Computed values

| compound | space group | system | method | remark | ¹⁹³Ir isotropic hyperfine coupling constant A_iso [MHz] |
|---|---|---|---|---|---|
| alpha-Al2O3 | R-3c | Ir-for-Al substitution, charge -3, spin 1/2, about C1 symmetry, nucleus: Ir with 3 O at 1.98 to 2.25 Å, part of the defect and with the most spin | DD-PBE0 on HSE06 geometries | transition-metal guests' couplings missed their lab check; this charge is never the stable one; much of the isotropic part may be the PAW potential's error; the PAW potential made test molecules' isotropic parts too large; the orbital term is left out, and may be large; the isotropic part lacks core polarization | 255 |